Simulation summary

anatase TiO2 (I41/amd), Cu on Ti's site, in its lowest form at each charge; DD-r2SCAN (remark: the supercell may bias an open shell's anisotropy; not checked against measurements); lowest principal value of the elastic dipole (positive if it expands the crystal) (charge -1, Fermi level at the valence band top) -3.1 eV; middle principal value of the elastic dipole (positive if it expands the crystal) (charge -1, Fermi level at the valence band top) 0.9 eV; highest principal value of the elastic dipole (positive if it expands the crystal) (charge -1, Fermi level at the valence band top) 0.9 eV
AlNi (Pm-3m), self-supporting film (orientation (100), thickness 1.86 nm), 13 atomic layers, both faces Al-terminated; PBEsol on rescaled r2SCAN geometries (remark: not checked against measurements); excess energy over the bulk crystal (0 K, surplus atoms referred to Al metal) 0.119 eV/atom; excess energy per nominal surface area (0 K, surplus atoms referred to Al metal) 1.51 J/m²
wurtzite-structure Al0.67Sc0.33N with 8.33% of its cation sites occupied by Ga, (0001) film at +3% biaxial strain, one quasi-random Al28Sc16Ga4N48 cell; r2SCAN+rVV10; effective coordination number of Al 4.0; mean bond length of Al 1.927 Å; effective coordination number of Sc 4.2; mean bond length of Sc 2.110 Å; effective coordination number of Ga 3.9; mean bond length of Ga 1.979 Å
SiCl adsorbed on W(110); rev-vdW-DF2 (remark: some starts fell apart, so it may be short-lived); net Bader charge on the adsorbate -0.34 e; work function change on adsorption (one adsorbate per 1.14 nm²) 0.22 eV; highest harmonic wavenumber of the adsorbate 574 cm-1
GaEt3 adsorbed on bare RuAl(110), coverage 1.00 per nm², intact; r2SCAN+rVV10 (remark: partly dissociated, with a bond stretched by over 18%; at best metastable, as a reacted form is lower in r2SCAN+rVV10); deformation energy of the surface 0.34 eV; deformation energy of the adsorbate 2.12 eV; interaction energy of the deformed adsorbate and surface -4.88 eV; nonlocal dispersion term of the adsorption energy -0.79 eV
SiC (P63mc), 4H polytype, in tension along [2-1-10], other stresses relaxed; RPBE; true tensile stress (at 30% tensile strain) 53.4 GPa; true tensile stress (at 32.5% tensile strain) 53.0 GPa; true tensile stress (at 35% tensile strain) 52.3 GPa
a-HfO2 (6.7 OH/nm²) after dissociative adsorption of MoOCl4 into MoOCl3* and Cl*, reaction MoOCl3* + H2 → MoHOCl2* + HCl, 1.19 nm² cell; HSE06-D3(BJ)//r2SCAN+rVV10 (remark: not checked against measurements; a lower path may exist; one patch of a glass that a learned potential made; the precursor's own reaction is doubtful; the reference surface relaxed to a lower form); activation barrier (from the adsorbed state) 1.21 eV; transition-state energy (relative to the separated reactants) 1.17 eV
gas-phase dissociative electron attachment e⁻ + Si(OMe)2(OEt) → Si(OMe)2 + OEt⁻; r2SCAN-D4//ωB97X-D3(BJ) (remark: not checked against measurements); thermochemical threshold energy at 0 K 1.37 eV
Si–O bond-breaking reaction between H3PO4 and the borosilicate glass model anion SiF3-OB(OH)3⁻ under aqueous conditions, 3 further explicit waters, etchant at 1 mol/L, associative path; B3LYP-D4/C-PCM (remark: this method missed its lab check); Gibbs energy rise at 25 °C (between the two points that set ωB97M-V's barrier) 19.3 kJ/mol
process CFClI2(g) + e⁻ → CClI2(g) + F⁺(g) + 2e⁻; CCSD(T)//ωB97X-D3(BJ); thermochemical threshold energy at 0 K 21.61 eV
α-Al2O3 (R-3c), interstitial F, charge -1, no free-carrier scattering, 1e20 defects/cm³, 300 K, relaxation-time approximation; HSE06 (partly with r2SCAN force constants) + T-matrix and Boltzmann transport (remark: the same calculation in r2SCAN missed its lab check on dopants that give free carriers; the defect's scattering is probably a little low); phonon frequency (below which 50% of the heat is carried) 4.2 THz; phonon mean free path (below which 50% of the heat is carried) 58 nm
rough (010) surface of MnP-type PtSi with 0.5 ML of self-adatoms on random lattice sites, mean of 2 samples, 134 Å² surface cell; PBEsol + Boltzmann transport (remark: the same calculation in r2SCAN missed its lab check on pure metals); diffuseness 1 - p of electron scattering (share of drift momentum lost, 0 if specular) 0.832; added resistivity times thickness per surface of a thick film (averaged over current directions) 24.91 μΩ cm nm; added resistivity times thickness per surface of a thick film (current along [100]) 24.29 μΩ cm nm; added resistivity times thickness per surface of a thick film (current along [001]) 25.55 μΩ cm nm